First-principles data

With r2SCAN meta-GGA, we obtain for the B(Mg)–B(Mg) complex in MgO (space group Fm-3m, No. 225) (defect charge of +2) (remark: such values missed their lab check) a ΔEB(O 1s) relative to the perfect crystal (initial state, mean of 2 atoms 1.5 Å from the defect centre) of 1.95 eV, a ΔEB(O 1s) relative to the perfect crystal (initial state, mean of 2 atoms 2.3 Å from the defect centre) of 2.41 eV, a ΔEB(O 1s) relative to the perfect crystal (initial state, mean of 2 atoms 3.1 Å from the defect centre) of 2.35 eV and a ΔEB(O 1s) relative to the perfect crystal (initial state, mean of 2 atoms 3.9 Å from the defect centre) of 0.66 eV.